Calculated properties

DFT (PBEsol) gives WMoO5 in Amm2 a volume of 13.1 Å³ per atom. PET-OMAD-S (machine-learned potential) predicts that Rh2LiAuPb8 in P422 has a volume of 22.9 Å³ per atom.